First-principles data

amorphous InGaZnO4 (cooled at 270 K/ps), Ga atom (bonded to 4 O; 3.11 Å from the defect) at an O vacancy holding one H (charge +1; as H on metal; the missing O was bonded to 1 In and 2 Zn; nearest metals Zn at 1.8 Å, In at 2.2 Å, Zn at 2.3 Å, In at 2.8 Å and Ga at 3.1 Å) by LAK on r2SCAN geometries (remark: such values missed their lab check; a learned potential made the glass; includes a lasting rearrangement of the glass) → gallium-71 quadrupolar coupling C_Q -20.0 MHz